Computed values

Within DD-PBE0 on HSE06 geometries, the complex formed by a substitutional Ge impurity at the Al site and a substitutional Hf impurity at the Al site in sapphire (Al2O3) (q = +1, S = 1/2, approximately C3 symmetry) (remark: this charge is never the stable one) is found to have a summed spin population Σρ(Al) of 0.01 electrons, a summed spin population Σρ(Ge) of 0.41 electrons, a summed spin population Σρ(Hf) of 0.02 electrons and a summed spin population Σρ(O) of 0.56 electrons.
Within DD-PBE0 on HSE06 geometries, the complex formed by a substitutional Mg impurity at the Al site and a vacancy on the Al sublattice in AlN (Q = -1, S = 3/2, point group ~Cs) is found to have a summed spin population Σρ(Al) of 0.02 electrons, a summed spin population Σρ(Mg) of 0.00 electrons and a summed spin population Σρ(N) of 2.98 electrons.
The complex formed by a substitutional Al impurity at the Zr site and a vacancy on the O sublattice in ordered Hf0.5Zr0.5O2 (Pc) (spin-1/2 center of approximate C1 symmetry in the 0 charge state, on the O site bonded to 2 Hf and 2 Zr (mean bond length 2.19 Å), polar o-phase, Hf and Zr ordered on alternate (001) planes) was studied in r²SCAN on HSE06 geometries, where its summed spin population Σρ(Al) equals 0.00 electrons, its summed spin population Σρ(Hf) equals 0.32 electrons, its summed spin population Σρ(O) equals 0.31 electrons and its summed spin population Σρ(Zr) equals 0.37 electrons.